| Formula | Space group | Case | Theory | Remark | Result |
|---|---|---|---|---|---|
| BiMn2O2(PO4) | Pnma, no. 62 | 300 K | r²SCAN+U | - | frequency at 50% cumulative lattice thermal conductivity 48 cm-1; frequency at 90% cumulative lattice thermal conductivity 365 cm-1 |
| CsVN2 | Fd-3m, no. 227 | - | r²SCAN | - | one-dimensional r.m.s. amplitude of vibration of cesium atoms at 0 K 0.044 angstrom; one-dimensional r.m.s. amplitude of vibration of vanadium atoms at 0 K 0.036 angstrom; one-dimensional r.m.s. amplitude of vibration of nitrogen atoms at 0 K 0.065 angstrom |
| ZnGaAsS | R3m, no. 160 | 600 K | r²SCAN | - | κL,a 9.0 W/m·K; b-axis lattice thermal conductivity 9.0 W/m·K; lattice thermal conductivity along the c axis 8.8 W/m·K |
| HgGa2Se2 | R-3m, no. 166 | - | HSE06 with spin–orbit coupling | - | intrinsic Seebeck coefficient at 900 K -216 μV K⁻¹ |
| CuAlSnSe4 | I-4, no. 82 | holes | HSE06 with spin–orbit coupling | - | Seebeck coefficient S at T = 600 K and doping concentration 1e+18 cm⁻³ 644 μV K⁻¹; Seebeck coefficient S at T = 600 K and doping concentration 1e+19 cm⁻³ 448 μV K⁻¹; Seebeck coefficient S at T = 600 K and doping concentration 1e+20 cm⁻³ 263 μV K⁻¹; Seebeck coefficient S at T = 600 K and doping concentration 1e+21 cm⁻³ 121 μV K⁻¹ |
| Bi2MgSe4 | R-3m, no. 166 | - | r²SCAN+rVV10 | - | rms thermal displacement of Bi atoms parallel to c at 298 K 0.132 angstrom; u_rms,⊥c(Bi, 298 K) 0.101 angstrom; rms thermal displacement of Mg atoms parallel to c at 298 K 0.125 angstrom; u_rms,⊥c(Mg, 298 K) 0.111 angstrom; rms thermal displacement of Se atoms parallel to c at 298 K 0.119 angstrom; u_rms,⊥c(Se, 298 K) 0.099 angstrom |
| ZnInF3 | Pm-3m, no. 221 | - | r²SCAN | - | average Zn vibrational frequency ωav 175 cm-1; average In vibrational frequency ωav 57 cm-1; average F vibrational frequency ωav 211 cm-1 |
| BaMgO2 | Cmcm, no. 63 | - | r²SCAN | - | root-mean-square displacement of oxygen atoms along a at 298 K 0.089 angstrom; O rms displacement from equilibrium along b, ⟨u_b²⟩^(1/2), at 298 K 0.091 angstrom; rms thermal displacement of O atoms parallel to c at 298 K 0.106 angstrom |
| SrCaO2 | I4_1/amd, no. 141 | - | r²SCAN | - | frequency of the highest phonon mode 527 cm-1; highest LO phonon frequency at Γ 527 cm-1; average phonon frequency 252 cm-1; Debye temperature from the first moment of the phonon density of states 483 K; widest phononic band gap 0 cm-1; vibrational energy at 0 K 46.8 meV/atom |
| Ba2Pt3O8 | C2/m, no. 12 | - | r²SCAN | - | effective longitudinal optical phonon frequency 41 meV |
| BaCa3Se4 | P6_3/mmc, no. 194 | 600 K | r²SCAN+rVV10 | - | κL,a 2.5 W/m·K; b-axis lattice thermal conductivity 2.5 W/m·K; lattice thermal conductivity along the c axis 2.1 W/m·K |
| LaY3O6 | C2 | - | r²SCAN | - | average on-site force constant of La 236 N/m; average on-site force constant of Y 231 N/m; average on-site force constant of O 148 N/m |
| Ca2IrPdZn | Imm2, no. 44 | - | r²SCAN | - | plasma energy ħω_p 4.3 eV; RMS Fermi speed 0.64 ×10⁶ m/s; logarithmic average phonon frequency ω_log 12 meV; ħω̄_2 15 meV; λ⟨ω²⟩ 50 meV²; phonon energy at which the cumulative electron-phonon coupling λ(ω) reaches half its total 12 meV |
| Y3CuO6 | P-1, no. 2 | holes | r²SCAN with spin–orbit coupling | The undoped crystal's own electrons and holes change the coefficient by 10 μV/K or more up to 10¹⁸ per cm³ at 900 K, and the second set's often at heavier doping and lower temperature too. Those values hang on the gap, and on giving electrons and holes the same relaxation time. r2SCAN usually makes a gap too narrow. HSE06 gives these bands a gap of 2.26 eV | highest power factor normalised by the relaxation time at 300 K 21 ×10¹⁰ W/(m K² s); highest power factor normalised by the relaxation time at 600 K 32 ×10¹⁰ W/(m K² s); highest power factor normalised by the relaxation time at 900 K 39 ×10¹⁰ W/(m K² s) |
| delta-VN | - | - | r²SCAN | - | one-dimensional r.m.s. amplitude of vibration of vanadium atoms at 298 K 0.063 angstrom; one-dimensional r.m.s. amplitude of vibration of nitrogen atoms at 298 K 0.060 angstrom |
| Ca4Mg4Fe3H22 | P-43m | - | r²SCAN | - | electron–LO-phonon coupling constant αe 2.60; Eb (electron polaron) 144 meV; conduction-band polaron mass 1.6 mₑ; effective longitudinal optical phonon frequency 53 meV |
| Magnéli phase Ti9O17 | - | - | r²SCAN+U | - | energy above the ground-state hull 5 meV/atom; ρ_calc 4.23 g cm⁻³ |
| Ba2GdCl7 | P21/c | at 300 K | r²SCAN+rVV10 | - | percentage ratio of third-order to harmonic forces under classical thermal sampling 21; % of heat-carrying phonon scattering from 4ph processes 12; percentage of κ_lat carried by phonon coherences 44 |
| fluoro-tremolite Ca2Mg5Si8O22F2 | - | holes | HSE06 with spin–orbit coupling | - | Seebeck coefficient S at T = 300 K and doping concentration 1e+18 cm⁻³ 690 μV K⁻¹; Seebeck coefficient S at T = 300 K and doping concentration 1e+19 cm⁻³ 492 μV K⁻¹; Seebeck coefficient S at T = 300 K and doping concentration 1e+20 cm⁻³ 293 μV K⁻¹; Seebeck coefficient S at T = 300 K and doping concentration 1e+21 cm⁻³ 94 μV K⁻¹ |
| CdZnSe2 | P3m1 | holes | HSE06 with spin–orbit coupling | - | highest power factor normalised by the relaxation time at 300 K 5.2 ×10¹⁰ W/(m K² s); highest power factor normalised by the relaxation time at 600 K 17 ×10¹⁰ W/(m K² s); highest power factor normalised by the relaxation time at 900 K 31 ×10¹⁰ W/(m K² s) |
| CrSnAsO6 | P4_2nm, no. 102 | - | r²SCAN+U | - | energy above the ground-state hull 28 meV/atom; ρ_calc 6.10 g cm⁻³; heat of formation with spin-orbit effects included -1.849 eV/atom |
| CoSnTeO6 | P-31c, no. 163 | 300 K | r²SCAN+U | - | percentage ratio of third-order to harmonic forces under classical thermal sampling 12; % of heat-carrying phonon scattering from 4ph processes 6; percentage of κ_lat carried by phonon coherences 3 |
| BiGa2Al(BO3)4 | C2, no. 5 | - | r²SCAN | signs depend on the cell's orientation | ionic Pockels tensor component r22^ion -0.43 pm/V; ionic Pockels tensor component r61^ion 0.28 pm/V; ionic Pockels tensor component r12^ion 0.22 pm/V; ionic Pockels tensor component r43^ion 0.26 pm/V; ionic Pockels tensor component r41^ion -0.21 pm/V; ionic Pockels tensor component r52^ion -0.14 pm/V |
| SnTeSe4 | C2/m, no. 12 | electrons | HSE06 with spin–orbit coupling | - | largest ratio of power factor to scattering time at 300 K with a thermopower of at least 100 μV/K in magnitude 8.9 ×10¹⁰ W/(m K² s) |